Computed values

With DFT (PBE), we obtain for Hf3NiSi4 (Pm) (lattice fixed to that of Ti3NiSi4) a calculated energy gap of 0.00 eV.

With SevenNet-0 (machine-learned potential), we obtain for Pt8Ga2Te (P4/mmm) a bulk modulus of 163 GPa.